Computed values

| compound | case | method | remark | result |
|---|---|---|---|---|
| elementary step SiHCl3* → SiHCl2* + Cl* on tetragonal WSi2(112) (Si termination) with CO pre-adsorbed at 9.6 per nm² | supercell area of 1.24 nm² | RPBE//rev-vdW-DF2 | the layer has a lower arrangement that the search missed; the surface itself rearranges; counts from the reactant's rearranged layer; the top may be too high, as its layer is in a higher form than the reactant's; the search may have missed a lower arrangement of the layer; may include a further rebuilding of the surface; the layer is metastable | energy of the transition state relative to the gas-phase reactant 2.42 eV |
| SiH2I2(a) → SiHI2(a) + H(a) on Si-terminated t-MoSi2(112) predosed to a coverage of 8.1 Cl atoms/nm² | supercell area of 1.24 nm² | r²SCAN+rVV10//rev-vdW-DF2 | the same calculation in rev-vdW-DF2 missed its lab check on clean surfaces' barriers; the layer has a lower arrangement that the search missed; the surface itself rearranges; the layer rearranges into a higher form than its reference, and a lower one may exist; may include a further rebuilding of the surface | energy of the transition state relative to the gas-phase reactant 1.90 eV |
| the reaction Ir(EtCp)(chd)* → Ir(cyclo[CH2CHCHCHCHCH])(EtCp)* + H* on Ir(111) precovered with 5.0 O per nm² | 1.61 nm² cell, chd: 1,3-cyclohexadiene | r²SCAN+rVV10//rev-vdW-DF2 | the same calculation in rev-vdW-DF2 missed its lab check on clean surfaces' barriers; any barrier to entering the layer is left out | energy of the transition state relative to the gas-phase reactant -1.18 eV |
| the reaction HCOOH* → CHOH* + O* on Mo(321) precovered with 3.0 (CH3)3CN per nm² | 1.67 nm² cell | rev-vdW-DF2 | this method missed its lab check on clean surfaces' barriers; the layer has a lower arrangement that the search missed; counts from the reactant's rearranged layer; the search may have missed a lower arrangement of the layer; any barrier to entering the layer is left out | energy of the transition state relative to the gas-phase reactant -1.08 eV |
| reaction Al(N(CH3)2)3* → Al(N(CH3)2)2* + N(CH3)2* on Al-terminated RuAl(100) precovered with 1.9 Me-amd per nm² | 1.61 nm² cell, Me-amd: N,N'-dimethylacetamidinate | RPBE//rev-vdW-DF2 | - | energy of the transition state relative to the gas-phase reactant 0.90 eV; energy of the transition state less that on the clean surface, both relative to the gas 1.41 eV |
| the reaction HCOOH* → COOH* + H* on Ru(0001) precovered with 1.3 dmpd per nm² | 1.59 nm² cell, dmpd: 2,4-dimethylpentadienyl | optB88-vdW//rev-vdW-DF2 | the same calculation in rev-vdW-DF2 missed its lab check on clean surfaces' barriers; the saddle has no imaginary mode on a rigid slab; any barrier to entering the layer is left out | energy of the transition state relative to the gas-phase reactant -0.56 eV |
| elementary step SiH3N(CH3)2* → SiH2N(CH3)2* + H* on the Co/Si-terminated CoSi(100) surface precovered by 0.6 iPr-dad nm⁻² | 1.56 nm² cell, iPr-dad: 1,4-diisopropyl-1,4-diazabutadiene | rev-vdW-DF2 | this method missed its lab check on clean surfaces' barriers | energy of the transition state relative to the gas-phase reactant -1.93 eV |
| elementary step Rh(hfac)(CO)2* → Rh(CF3C(O)CC(CF3)O)(CO)2* + H* on CH3-precovered Rh(211) (5.6 CH3/nm²) | 1.78 nm² cell, hfac: hexafluoroacetylacetonate | RPBE//rev-vdW-DF2 | - | energy of the transition state relative to the gas-phase reactant 3.75 eV; energy of the transition state less that on the clean surface, both relative to the gas 3.55 eV |